First-principles data

At the r2SCAN level, CaAu2Si2 (calcium gold silicide) (space group I4/mmm) shows a volumetric mass density of 8.63 g/cm³, an energy relative to the most stable decomposition products of -4 meV per atom, an energy of cohesion of 4.16 eV/atom and an electronic density of states at the Fermi level N(EF) of 0.26 per eV per atom.